La4Se3OAt4 [Cm] | rVV10 (remark: without LO-TO splitting) | highest-frequency Γ mode without LO–TO splitting 367 cm^-1
rhombohedral SnGa<sub>2</sub>I<sub>6</sub> [R3, #146] | SCAN+rVV10 | orientationally averaged effective hole mass (harmonic average) 1.230 mₑ
tetragonal AlIr<sub>2</sub>ZrY [I-4m2, #119] | GGA-PBEsol | DOS within ~0.2 eV of E<sub>F</sub> 0.736 states/eV per atom
rhombohedral AlRbCs<sub>2</sub>F<sub>6</sub> [R-3, #148], fixed Cs<sub>2</sub>RbRhF<sub>6</sub> cell | HSE | calculated electronic band gap 8.5 eV
LiScSe2 [R-3m] | HSE | calculated electronic band gap 2.0 eV
hexagonal PtSrP [P6<sub>3</sub>/mmc, #194] | PET-OMAD-S (machine-learned potential) | formation enthalpy -1.1 eV atom⁻¹
rhombohedral SnZnSc<sub>2</sub>O<sub>6</sub> [R3, #146], under uniaxial strain of +2% in the [0001] direction | G0W0+BSE | refractive index at 589 nm including excitonic effects 2.116
monoclinic Nb<sub>2</sub>BaO<sub>6</sub> [C2/m, #12] | WC (remark: doubtful: it includes the strain energy of another functional's geometry) | formation enthalpy -2.9 eV atom⁻¹